Simulation summary

AlLaYZn (F-43m, no. 216), $\mathrm{Zr_{La}}$, 1 in every 8 substituted; GGA-PBEsol; density of electronic states g(E) within roughly 0.4 eV on either side of the Fermi level 0.751 states/eV per atom
CuMg$_{4}$Pd$_{5}$ (P4/mmm, no. 123), $\mathrm{Au_{Pd}}$ (next to 4 Cu, 4 Mg and 6 Pd), 1 in every 20 substituted; r2SCAN+D3(BJ)-ATM; density of electronic states g(E) within roughly 0.4 eV on either side of the Fermi level 0.288 states/eV per atom
CaLiSi$_{2}$ (Pnma, no. 62), $\mathrm{Mg_{Li}}$, 12.5% Mg doping; r2SCAN meta-GGA; density of electronic states g(E) within roughly 0.4 eV on either side of the Fermi level 0.251 states/eV per atom
Ba$_{4}$CaO$_{12}$Sn$_{3}$ (Im-3m, no. 229); r2SCAN meta-GGA; density of electronic states g(E) within roughly 0.4 eV on either side of the Fermi level 0.732 states/eV per atom
AlAsGa$_{3}$N$_{3}$ (Cm, no. 8), $\mathrm{Si_{Ga}}$ (next to 4 N), 16.7% Si doping; v2-sregTM; density of electronic states g(E) within roughly 0.4 eV on either side of the Fermi level 0.083 states/eV per atom
Pt$_{2}$Sn$_{3}$ (P6$_{3}$/mmc, no. 194); DFT-LDA; density of electronic states g(E) within roughly 0.4 eV on either side of the Fermi level 0.323 states/eV per atom
inverse Heusler CoFe$_{2}$Ge, $\mathrm{Ru_{Fe}}$ (next to 4 Co and 4 Fe), 1 in every 16 substituted; N12; density of electronic states g(E) within roughly 0.4 eV on either side of the Fermi level 0.741 states/eV per atom; near-E$_{F}$ spin polarization -12.17 %; total spin magnetic moment of the cell 39.28 Bohr magnetons; maximum local spin moment 2.568 Bohr magnetons
NbIr3 (Pm-3m), Ru substituting for Nb, 1 in 8; HLE17; density of electronic states g(E) within roughly 0.4 eV on either side of the Fermi level 0.697 states/eV per atom
La$_{2}$PtRhZn$_{4}$ (Amm2, no. 38), neutral $\mathrm{V_{Pt}}$, supercell of 32 atoms; GGA-PBEsol (remark: doubtful: it relaxed to a cell whose proportions differ from the given one's by over 8%); density of electronic states g(E) within roughly 0.4 eV on either side of the Fermi level 0.516 states/eV per atom
Nb3Rh (Pm-3n), Co substituting for Nb, 1 in 24; HSE06 hybrid DFT; density of electronic states g(E) within roughly 0.4 eV on either side of the Fermi level 0.573 states/eV per atom
Y2Rh3Cu (R-3m), Ag substituting for Cu, 1 in 4; optB88-vdW; density of electronic states g(E) within roughly 0.4 eV on either side of the Fermi level 0.750 states/eV per atom
Ti3VGeSi7 (P2); r2SCAN meta-GGA; density of electronic states g(E) within roughly 0.4 eV on either side of the Fermi level 0.320 states/eV per atom
HfFe2Ni3 (Imm2); PBEsol+SOC; density of electronic states g(E) within roughly 0.4 eV on either side of the Fermi level 0.983 states/eV per atom; maximum local spin moment 2.219 Bohr magnetons; maximum on-site orbital magnetic moment (absolute value) 0.055 Bohr magnetons
C$_{3}$N$_{5}$Nb$_{5}$V$_{3}$ (P3m1, no. 156); MS-PBEl; density of electronic states g(E) within roughly 0.4 eV on either side of the Fermi level 0.503 states/eV per atom
Ca2AlF8 (C2/m); r2SCAN+D3(BJ)-ATM; density of electronic states g(E) within roughly 0.4 eV on either side of the Fermi level 1.042 states/eV per atom
SnZr2MoS8 (C2/m), neutral Zr interstitial, 24-atom cell; GFN1-xTB (tight binding); density of electronic states g(E) within roughly 0.4 eV on either side of the Fermi level 0.823 states/eV per atom
Mo$_{7}$V (P4/mmm, no. 123), $\mathrm{Cr_{V}}$, 1 in every 4 substituted; GGA-PBEsol; density of electronic states g(E) within roughly 0.4 eV on either side of the Fermi level 0.606 states/eV per atom
Hf4GeC2S (P-6m2), neutral C interstitial, 32-atom cell; rMS-RPBEl; density of electronic states g(E) within roughly 0.4 eV on either side of the Fermi level 0.247 states/eV per atom
AsBaPSb (C2, no. 5); WC; density of electronic states g(E) within roughly 0.4 eV on either side of the Fermi level 0.153 states/eV per atom
AlNbNi$_{2}$ (P6$_{3}$/mmc, no. 194), $\mathrm{Cd_{Al}}$, 1 in every 8 substituted; LDA (VWN) (remark: doubtful: the average over energy may be far from the value at the Fermi level itself, and can even change the other way); density of electronic states g(E) within roughly 0.4 eV on either side of the Fermi level 0.614 states/eV per atom
MgRuCoSi (F-43m), neutral Si-on-Mg antisite, 32-atom cell; r2SCAN+rVV10; density of electronic states g(E) within roughly 0.4 eV on either side of the Fermi level 0.345 states/eV per atom
Ag$_{7}$SrZn$_{5}$ (C2, no. 5), $\mathrm{Ga_{Zn}}$ (next to 6 Ag and 4 Zn), 1 in every 10 substituted; r2SCAN meta-GGA; density of electronic states g(E) within roughly 0.4 eV on either side of the Fermi level 0.318 states/eV per atom
Pd$_{3}$Se$_{2}$Te$_{8}$Ti$_{2}$ (P3m1, no. 156), neutral $\mathrm{Te_{Pd}}$ (site 3 of 3), supercell of 45 atoms; rVV10; density of electronic states g(E) within roughly 0.4 eV on either side of the Fermi level 0.634 states/eV per atom
AuC$_{2}$SV$_{4}$ (P-6m2, no. 187), $\mathrm{Ti_{V}}$ (site 2 of 2), 1 in every 16 substituted; HSE06 hybrid DFT; density of electronic states g(E) within roughly 0.4 eV on either side of the Fermi level 0.424 states/eV per atom
Al$_{3}$Cu$_{2}$ (P-3m1, no. 164), $\mathrm{Sn_{Al}}$ (6-fold site), 1 in every 18 substituted; BEEF-vdW; density of electronic states g(E) within roughly 0.4 eV on either side of the Fermi level 0.301 states/eV per atom
CaRh3O4 (Pm-3n), neutral O vacancy, 32-atom cell; TM (remark: doubtful: the average over energy may be far from the value at the Fermi level itself, and can even change the other way); density of electronic states g(E) within roughly 0.4 eV on either side of the Fermi level 0.841 states/eV per atom
CoNi$_{2}$Zn (I4/mmm, no. 139), $\mathrm{Pt_{Co}}$, 1 in every 8 substituted; GGA-PBEsol; density of electronic states g(E) within roughly 0.4 eV on either side of the Fermi level 1.085 states/eV per atom; near-E$_{F}$ spin polarization -55.05 %; maximum local spin moment 1.558 Bohr magnetons
Al$_{11}$Ti$_{5}$ (P4mm, no. 99), neutral $\mathrm{V_{Al}}$ (site 5 of 7), supercell of 32 atoms; optB88-vdW; density of electronic states g(E) within roughly 0.4 eV on either side of the Fermi level 0.511 states/eV per atom
Rh$_{9}$W$_{2}$Zn (P4/mmm, no. 123), $\mathrm{Co_{Rh}}$ (site 4 of 4), 11.1% Co doping; r2SCAN meta-GGA; density of electronic states g(E) within roughly 0.4 eV on either side of the Fermi level 0.777 states/eV per atom
Cr3C2 (Cmcm), Cu substituting for Cr (site 1 of 2), 1 in 18; HSE06 hybrid DFT; density of electronic states g(E) within roughly 0.4 eV on either side of the Fermi level 0.446 states/eV per atom
AlCuIrPt (F-43m, no. 216), neutral $\mathrm{V_{Pt}}$, supercell of 32 atoms; rev-vdW-DF2; density of electronic states g(E) within roughly 0.4 eV on either side of the Fermi level 0.459 states/eV per atom
alpha-Sn (Fd-3m), Fe substituting for Sn, 12.5% Fe; r2SCAN meta-GGA; density of electronic states g(E) within roughly 0.4 eV on either side of the Fermi level 0.432 states/eV per atom; near-E$_{F}$ spin polarization 3.10 %; total spin magnetic moment of the cell 3.551 Bohr magnetons; maximum local spin moment 3.299 Bohr magnetons